DFT results

r2SCAN+U+rVV10 predicts that Ag1 Br8 Co2 K3 [No. 164] has a net magnetization of 0.00 μB per atom.
DFT (r2SCAN) gives Np1 S6 Tl3 V2 [No. 12] a net magnetization of 0.67 μB per atom.
DFT (r2SCAN) predicts that Ba2La4CuPtO10 [Cmmm] has a net magnetization of 0.06 μB per atom.
DFT (r2SCAN) gives Ge2 Mn1 V1 Y1 [No. 119] a net magnetization of 0.17 μB per atom.
DFT (r2SCAN) predicts that Sc4MgC2Te [P-6m2] has a net magnetization of 0.00 μB per atom.
r2SCAN+U gives Mg3 Mn1 Ni3 O8 [No. 166] a net magnetization of 0.00 μB per atom.
r2SCAN+U gives K2VO(P2O7) [P4bm] a net magnetization of 0.00 μB per atom.
DFT (r2SCAN) gives Cu2 Mg11 O13 [No. 12] a net magnetization of 0.00 μB per atom.
DFT (r2SCAN) gives Bi5 Ce2 Rh3 [No. 36] a net magnetization of 0.02 μB per atom.
DFT (r2SCAN) predicts that Ti4WAl3 [P4/mmm] has a net magnetization of 0.07 μB per atom.
DFT (r2SCAN) gives Cu1 Mn1 Se4 Sn1 [No. 74] a net magnetization of 0.56 μB per atom.
DFT (r2SCAN) predicts that AlTi2Te4 [C2/m] has a net magnetization of 0.40 μB per atom.
DFT (r2SCAN) gives Ag2 F8 Zn1 [No. 14] a net magnetization of 0.00 μB per atom.
DFT (r2SCAN) predicts that Co1 Pd1 Ti1 Zr1 [No. 99] has a net magnetization of 0.20 μB per atom.
DFT (r2SCAN) predicts that C1 Fe2 Ge2 Sc1 Zr1 [No. 8] has a net magnetization of 0.00 μB per atom.
DFT (r2SCAN) predicts that Ca2 Ir1 O4 [No. 61] has a net magnetization of 0.00 μB per atom.